| Formula | Case | Functional | Remark | Log10 of the rate constant of crossing the barrier in s⁻¹ (from the adsorbed state, 400 °C) |
|---|---|---|---|---|
| dimerized silicon (100)-(2×1) whose dimers each carry one hydrogen atom and one NH2 group, the latter always on the same side of the row | reaction N-H* + AlMe3 → N-AlMe2* + CH4 (first ligand exchange), A_cell = 1.18 nm² | transition-state theory on rev-vdW-DF2//r2SCAN+rVV10 | r2SCAN+rVV10 missed its lab check on barriers | 5.8 |